DFT results

r²SCAN gives HgMg4S5 in Cmc21, orthorhombic an incompressibility of 59 GPa.

r²SCAN predicts that Ag3Li13 in Amm2, orthorhombic has an incompressibility of 20 GPa.